Simulation summary

AlGaTeS in P3m1 | r2SCAN+rVV10 | electron effective mass in the ab plane: 0.47 m_0 | electron effective mass me* along the c direction: 0.79 m_0
HoNd2K3O6 in C2/m | r²SCAN | formation energy: -2.9 eV atom⁻¹
Ir2SrSi2 in Fddd | r²SCAN | average volume per atom: 19 A^3/atom
Ir4Ca3Si4 in I-43m | r²SCAN | ε1 at 633 nm: -0.80 | imaginary part of the dielectric constant at a wavelength of 633 nm: 8.9
SrBaNH in R3m | r2SCAN shifted to the HSE06 gap | zero-frequency electronic refractive index: 2.31 | optical dielectric constant: 5.35 | real refractive index (589 nm): 2.55 | optical birefringence (λ → ∞): 0.017 | birefringence at a wavelength of 589 nm: 0.021 | direct optical absorption onset E_onset at 1 μm⁻¹: 2.68 eV
AgKCsF6 in C2 | r²SCAN | average volume per atom: 23 A^3/atom
C12H15Cl3NO5P in P21 | r2SCAN+rVV10 | valence-band separation Ev1 − Ev2: 0.00 eV
Sn2Mo3V3 in R32 | r²SCAN | shear modulus: 95.8 GPa | Young modulus: 249 GPa | Poisson coefficient: 0.30 | volumetric mass density: 8.97 g/cm^3 | bulk modulus of elasticity: 205 GPa | universal elastic anisotropy (AU): 0.25
La4Cu6MnS10 in P-1 | r²SCAN | C24: 0.3 GPa | C25: -3.9 GPa | C26: -1.0 GPa | C34: 3.8 GPa | C35: 4.3 GPa | C36: -6.3 GPa
Mg2Ir in I4/mcm | r²SCAN | N_5d(EF) of Ir in states/(eV·Ir atom): 0.60
Tl2HgI2F2 in C2/m | HSE | calculated energy gap: 2.5 eV
Mg3Si2 in C2/c | r²SCAN | EFG tensor eigenvalue Vzz for Si: 2.50 ×10²¹ V/m² | ηQ(Si): 0.70